First-principles data

PBEsol + non-self-consistent spin-orbit coupling on rescaled r²SCAN geometries gives a freestanding (110) thin film (t = 1.1 nm) of intermetallic Os₂Al₃ (#139) (conduction along [11̄0] at 300 K, 5 atomic planes thick) (remark: not checked against measurements) a ballistic conductance per width (Fermi level shifted by -0.2 eV) of 7.18 G₀/nm, a ballistic conductance per width (Fermi level shifted by -0.1 eV) of 7.45 G₀/nm, a ballistic conductance per width (Fermi level shifted by +0.1 eV) of 5.57 G₀/nm and a ballistic conductance per width (Fermi level shifted by +0.2 eV) of 4.90 G₀/nm.
r²SCAN+rVV10 predicts that one NH3 molecule in amorphous SiOₓ with x = 1.75 (modelled as Si40O70) (at one cell's bottleneck, in a ring of 8 Si and 7 O atoms, centred 2.39 Å from the nearest atom of the undisturbed glass, closest contact H to O 1.98 Å, at the transition state) (remark: the glass is a bond-switching model) has a Bader charge of the molecule of 0.02 e, a longest bond length in the molecule of 1.018 Å, a largest displacement of an atom of the glass of 0.36 Å and a strain energy of the glass of 0.31 eV.
LDA on PBEsol geometries predicts that randomly placed interstitial N atoms in IrAl (Pm-3m) (11.8 per 100 lattice sites, begun on the site that a learned potential chose) (remark: the interstitials may not be on their most stable site; many interstitials left their starting site) has a change in energy per interstitial (if begun instead on the site that a DFT search chose) of 0.03 eV.
r²SCAN+rVV10 gives the band of the bend of OH bonded to Ga and In (mixed with the bend of OH bonded to two Zn; the 3rd highest in wavenumber of 4 such; one mode per cell) at the reacting site before the step O-H* + MoO2Cl2 → O-MoO2Cl* + HCl on amorphous InGaZnO₄ slab bearing 6.9 OH per square nanometer of surface (A_cell = 1.2 nm²) (remark: not checked against measurements; one small patch, and a learned potential made the glass) an infrared intensity (per cell, field normal to the surface) of 2.0 km/mol.